With RPBE//rev-vdW-DF2, we obtain for the reaction Mo((CH3)3CN)2(N(CH3)2)2* + O* → Mo((CH3)3CN)2(CH3NCH2)(N(CH3)2)* + OH* on Mo(110) precovered with 4.6 O per nm² (simulation cell of 1.75 nm² in the surface plane) (remark: the clean surface's cell may differ in width) a ΔE_TS relative to the clean surface (gas-phase reference for both) of 1.20 eV.

With HSE06 on r²SCAN geometries, we obtain for an In atom (bonded to 6 O; 3.88 Å from the defect) at interstitial H (charge +1; as a hydroxyl; nearest metals In at 2.5 Å, In at 2.6 Å, In at 2.9 Å, In at 3.1 Å and In at 3.3 Å) in amorphous In2O3 (remark: such values missed their lab check, which had only other elements; a learned potential made the glass; the structure isn't a minimum in HSE06) a ¹¹⁵In quadrupolar coupling constant C_Q of -115 MHz.

With harmonic transition-state theory on optB88-vdW//rev-vdW-DF2, we obtain for the elementary step Ti(HCl)(NH)* → Ti(NH)* + HCl* on TiN(100) with mixed N/Ti termination (remark: the same calculation in rev-vdW-DF2 missed its lab check on barriers; freeing the products takes more than this barrier; only an estimate, as no saddle converged; a reactant or product has no intact minimum; further bonds break past the saddle) a log10 of the forward rate constant in s⁻¹ at 200 °C of 9.1, a log10 of the forward rate constant in s⁻¹ at 300 °C of 9.8 and a log10 of the forward rate constant in s⁻¹ at 400 °C of 10.3.

Calculations on a surface O atom (bonded to H and Al, and to B of the adsorbate; 0.2 Å below the adsorbate-free surface's top heavy atom) beside intact adsorbed BH3 on amorphous Al2O3 with a surface OH density of 7.2 nm⁻² (coverage = 0.90/nm2) with PBEsol ΔSCF on r²SCAN+rVV10 geometries (remark: its lab check passed, but had no case like this; one small patch, and a learned potential made the glass; the surface is metastable, as it has a lower form; a bond of the surface opens) yield an O 1s binding energy (referenced to the vacuum level of the adsorbate-free surface, calibrated to one measured line) of 538.22 eV and an O 1s chemical shift referenced to the substrate's own O 1s line of 2.18 eV.